DFT results

crystal & space group & theory & result \\
\hline
Sr2CoMoO6 & P-1, triclinic & r²SCAN+U & electron density of states mass 2.7 m_e; effective density of conduction states at 300 K 1.1e+20 per cm³; distance to the next conduction band of its spin 0.22 eV; hole mass 4.8 m_e; hole density of states mass 7.1 m_e; effective density of valence states at 300 K 4.8e+20 per cm³ \\
Na3BS3 & C2/c, monoclinic & r2SCAN meta-GGA & mean Bader basin volume (Na) 9.6 Å³; mean Bader basin volume (B) 4.5 Å³; mean Bader basin volume (S) 36.7 Å³ \\
Li2UPuN4 & I-4m2, tetragonal & r2SCAN meta-GGA & computed least direct gap 0.85 eV; computed band gap with spin-orbit coupling 0.52 eV \\
C9H10ClNO & P-1, triclinic & r²SCAN+rVV10 & nearest neighbours (H–N) 1.04 Å; nearest neighbours (C–H) 1.08 Å; nearest neighbours (C–O) 1.28 Å; nearest neighbours (C–N) 1.31 Å; nearest neighbours (C–C) 1.37 Å; nearest neighbours (C–Cl) 1.74 Å \\
Mg2RhIr2Zn5 & P4/mbm, tetragonal & r2SCAN meta-GGA & interband ε2 (3 eV) 12; interband ε2 (5 eV) 8.5 \\
C13H13NO & P-1, triclinic & r²SCAN+rVV10 & elastic constant (C11) 17.8 GPa; elastic constant (C12) 12.8 GPa; elastic constant (C13) 8.6 GPa; elastic constant (C22) 15.5 GPa; elastic constant (C23) 6.8 GPa; elastic constant (C33) 37.0 GPa \\
RhPt4Zn5 & P4/mmm, tetragonal & r2SCAN meta-GGA & resistivity times mean free path along worst axis 23.6 ×10⁻¹⁶ Ω m² \\
AgZn2WO6 & P21/c, monoclinic & r²SCAN shifted to the HSE06 gap & refractive index at long wavelengths 2.74; electronic permittivity 7.52; refractive index at 589 nm 2.49; birefringence at long wavelengths 0.668; birefringence at 589 nm 0.975; onset of direct absorption at 1 per μm 1.73 eV \\
Pd2Au6Bi & C2/m, monoclinic & r2SCAN meta-GGA & mean Bader basin volume (Pd) 16.5 Å³; mean Bader basin volume (Au) 18.3 Å³; mean Bader basin volume (Bi) 19.2 Å³ \\
CaP3 & C2/m, monoclinic & r2SCAN meta-GGA & states at the Fermi level 0.013 per eV per atom \\
VCoRhCu & F-43m, cubic & r2SCAN meta-GGA & largest spin moment within a sphere 1.45 μB \\
Rb2Mn(SeO4)2·6H2O & P21/c & HSE06 hybrid DFT & computed least direct gap 4.24 eV \\
NaCuZn2Cl6 & C2/c, monoclinic & r²SCAN+rVV10 & field gradient Vzz (Na) -0.45 ×10²¹ V/m²; field gradient's asymmetry (Na) 0.34; quadrupole coupling size (Na) 1.13 MHz; highest NQR line (Na) 0.577 MHz; field gradient Vzz (Cu) -4.86 ×10²¹ V/m²; field gradient's asymmetry (Cu) 0.39 \\
CaIn4SnSe8 & R3m, rhombohedral & r²SCAN+rVV10 & reflectance (450 nm) 31 %; reflectance (550 nm) 27 %; reflectance (633 nm) 26 %; reflectance (650 nm) 26 % \\
Mo3Rh5 & Amm2, orthorhombic & r2SCAN meta-GGA & bulk modulus 291 GPa \\
C6H16Cl2N4O10 & P21/c, monoclinic & r²SCAN+rVV10 & field gradient Vzz (Cl) -1.01 ×10²¹ V/m²; field gradient's asymmetry (Cl) 0.63; quadrupole coupling size (Cl) 1.99 MHz; highest NQR line (Cl) 1.06 MHz \\
Rb2MnSiTe4 & I-42m, tetragonal & r²SCAN+rVV10 & mean Bader basin volume (Rb) 26.9 Å³; mean Bader basin volume (Mn) 17.4 Å³; mean Bader basin volume (Si) 16.3 Å³; mean Bader basin volume (Te) 45.8 Å³ \\
CsU2O4F5 & Cmcm, orthorhombic & r2SCAN meta-GGA & energy above hull 0.0 meV/atom; cohesive energy 5.76 eV/atom; density 5.55 g/cm³; formation energy with spin-orbit coupling -3.494 eV/atom \\
C8H7BaNO5 & P-1, triclinic & r²SCAN+rVV10 & electrons per atom (filled shells, Ba 5p) 6.0; band centre from the valence band top (filled shells, Ba 5p) -10.93 eV; electrons per atom (filled shells, C 2p) 2.5; band centre from the valence band top (filled shells, C 2p) -5.13 eV; electrons per atom (filled shells, O 2p) 4.9; band centre from the valence band top (filled shells, O 2p) -3.37 eV \\
ScNiGaN & P4/nmm, tetragonal & r2SCAN meta-GGA & wavelength (dip in reflectance) 730 nm; reflectance (dip in reflectance) 38 % \\
Mg(IO3)2·4H2O & P21/c & r²SCAN+rVV10 & computed band gap 4.7 eV \\
La2Mg16Bi & R3m, rhombohedral & r2SCAN meta-GGA & field gradient Vzz (Bi) -36.3 ×10²¹ V/m²; field gradient's asymmetry (Bi) 0.00; quadrupole coupling size (Bi) 371 MHz; highest NQR line (Bi) 61.8 MHz \\
TaCuZnGa & Pmmm & r2SCAN meta-GGA & shear modulus 84.2 GPa; Young's modulus 215 GPa; Poisson ratio 0.28; density 11 g/cm³; hydrostatic bulk modulus 159 GPa; universal anisotropy index 0.34 \\
Mn2Pt2O7 & Fd-3m & r²SCAN+U & plasma frequency 1.59 eV; rms Fermi velocity 1.97 ×10⁵ m/s; resistivity times mean free path 41.5 ×10⁻¹⁶ Ω m²; spin polarisation of current 100 % \\
Rb2IrH7 & C2/c, monoclinic & r2SCAN meta-GGA & mean electron mass 1.10 m_e \\
Ca2Cu2Zn & Immm & r2SCAN meta-GGA & quadrupole coupling size (Cu) 25.4 MHz; highest NQR line (Cu) 13.2 MHz; field gradient Vzz (Zn) 4.13 ×10²¹ V/m²; field gradient's asymmetry (Zn) 0.48; quadrupole coupling size (Zn) 12.2 MHz; highest NQR line (Zn) 3.51 MHz \\
Y2Pt4Zn5 & Fmmm & r2SCAN meta-GGA & width of hyperbolic range 0.00 eV; mean interband ε2 from 800 to 2500 nm 36 \\
ZrTi2NiPd3As4 & Pm & r2SCAN meta-GGA & volume 17 Å³/atom \\
Mg6Pd5Sn & Immm & r2SCAN meta-GGA & energy of formation -0.6 eV/atom \\
Hf6IrSe2 & P-62m, hexagonal & r2SCAN meta-GGA & computed band gap with spin-orbit coupling 0.00 eV \\
K5AuF8 & I-4, tetragonal & r2SCAN meta-GGA & computed least direct gap 2.23 eV; computed band gap with spin-orbit coupling 2.23 eV \\
U(PO4)Cl & Cmcm, orthorhombic & r²SCAN+U shifted to the HSE06 gap & onset of direct absorption at 1 per μm 3.14 eV; computed onset above band gap 0.04 eV; onset of direct absorption at 10 per μm 4.80 eV; direct absorption at 589 nm 0.00 per μm; efficiency of an ideal solar cell 0.5 μm thick by direct absorption 2.8 % \\